Computed values

Crystal  Symmetry  Case  Theory  Result  observed
wurtzite SiGe  P6_3mc  -  r2SCAN  energy of formation 0.03 eV/atom  -
HfSiC2  R3m  P substituting for C (next to 1 Hf and 3 Si), 1 in 14  SevenNet-l3i5 (machine-learned potential)  substitution energy -1.97 eV  -
CdHgSTe(11-20)  R3m  6.5 Å film  PBEsol  mean distance to the nearest neighbour 2.559 Å; distance between the film's outermost nuclei 5.010 Å; shortest distance between two atoms 2.455 Å  -
gallium phosphide(110)  -  11.7 Å film  WC  surface energy 0.87 J/m2  surface energy 1.9 J/m² (zinc-blende, (110) face)